hexagonal PdAg (space group P6̄m2) by MACE-MPA-0 (machine-learned potential) -> E − E(CuPt-type) 4.77 meV/atom
orthorhombic LaPdZn₂Al (space group Imm2) by GGA-PBEsol -> DOS within ~0.2 eV of EF 0.678 states/eV per atom, GH 21.34 GPa, Young's modulus (Voigt–Reuss–Hill average) 59.21 GPa, Voigt-Reuss-Hill Poisson ratio ν_VRH 0.388, polycrystalline longitudinal sound velocity 4.082 km s⁻¹, transverse acoustic velocity vT in polycrystalline form 1.748 km s⁻¹
tetragonal Zn₂GeTe₄ (space group I4̄2m) by GGA-PBEsol -> V/N 29.7 Å³ per atom
In2Sb2Te5Se (space group Pm) by rVV10 -> density ρ 6.129 g cm⁻³, mean nearest-neighbor separation 2.970 Å, a-axis length 7.483 Å, lattice parameter b 4.340 Å, cell length c 10.25 Å, cell angle beta (conventional cell) 104.5 degrees
monoclinic Sn₂SiGe₅ (space group Cm), +1% biaxial strain in the (001) plane by r²SCAN -> longest Sn bond length in the first coordination shell 2.667 Å, strain along the (001) plane normal -0.586 %
Sn3SiGe4 (space group Amm2), +1% biaxial strain in the (100) plane by MACE-MPA-0 (machine-learned potential) -> lowest zone-centre optic mode frequency (negative when imaginary) 44.32 cm⁻¹
cubic NaCdBi (space group F4̄3m) by HSEsol -> theoretical bandgap energy 0.00 eV
tetragonal BeZnGe₂As₄ (space group I4̄) by r²SCAN -> lowest zone-centre optic mode frequency (negative when imaginary) 90.53 cm⁻¹, orientation-averaged phonon thermal conductivity at 300 K 27.34 W/mK, in-plane (⊥ c) lattice thermal conductivity at 300 K 28.12 W/mK, c-axis component of the lattice thermal conductivity tensor at 300 K 25.77 W/mK, average κL at 300 K (isotopically pure) 28.64 W/mK
orthorhombic Mg₂AlSi (space group Amm2) by LDA -> DOS within ~0.2 eV of EF 0.269 states/eV per atom, mean Fermi velocity ⟨vF⟩ 7.809 10⁵ m/s
chalcopyrite CuTlSe₂ by r²SCAN -> density ρ 6.878 g cm⁻³, mean nearest-neighbor separation 2.488 Å, a-axis length 5.891 Å, cell length c 11.85 Å, average distance from Tl to its 4 nearest neighbors 2.721 Å; vs measured: density 7.11 g/cm³ (chalcopyrite, low-temperature form), a = 5.844, c = 11.65 Å (chalcopyrite, L.T., 298 K)
cubic KBaSb (space group F4̄3m) by GGA-PBEsol -> GH 9.79 GPa, Young's modulus (Voigt–Reuss–Hill average) 25.38 GPa, second-order elastic constant C11 36.75 GPa, second-order elastic constant C12 12.84 GPa, second-order elastic constant C44 8.56 GPa, Voigt-Reuss-Hill Poisson ratio ν_VRH 0.297
orthorhombic Fr₃CsCuBr₃ (space group Amm2) by r²SCAN -> highest Gamma-point phonon wavenumber of the calculated cell 79.14 cm⁻¹, Fr₄CuBr₃–Cs₄CuBr₃ mixing energy (Cmmm endmembers as reference) 0.986 meV/atom
hexagonal Nb₄AuGaC₂ (space group P6̄m2) by PET-MAD-S 1.6 (machine-learned potential) -> compression modulus 179 GPa
tetragonal Cs₂Rb₂OAt₂ (space group I4/mmm) by HSE -> effective mass of electrons 0.31 m_e
Ni2Ge3O8 (space group C2/m) by r²SCAN (remark: doubtful) -> hole effective mass (harmonic mean over directions) 1.854 m_e
rhombohedral VNb₄ (space group R3̄m) by PET-OMAD-S (machine-learned potential) -> compression modulus 148 GPa
H3OCl (space group R3m) by HSE06+D3 (remark: doubtful: two programs disagree under rVV10) -> cell length c 8.656 Å
Y2Ni4Si2AsP (space group Amm2) by BLYP -> DOS within ~0.4 eV of EF 0.536 states/eV per atom
orthorhombic TaH (space group Cccm) by HSE -> DOS within ~0.2 eV of EF 0.184 states/eV per atom, mean Fermi velocity ⟨vF⟩ 7.973 10⁵ m/s
HfAg5 (space group P4/mmm) by PET-OMat-S (machine-learned potential) -> heat of formation 0.01 eV/atom
trigonal NbWSe₂Te₂ (space group P3m1) by HSE -> DOS within ~0.2 eV of EF 0.420 states/eV per atom
trigonal CsKAsH (space group P3m1) by BEEF-vdW -> lowest zone-centre optic mode frequency (negative when imaginary) 43.46 cm⁻¹
ScB3N4 (space group P-4m2), on the lattice of AlB3N4 by GFN1-xTB (tight binding) (remark: without LO-TO splitting) -> top zone-centre optical mode 1022 cm⁻¹
MgSc2Se4 (space group I-42m) by MACE-MPA-0+D3(BJ) (machine-learned potential) (remark: without LO-TO splitting) -> top zone-centre optical mode 271 cm⁻¹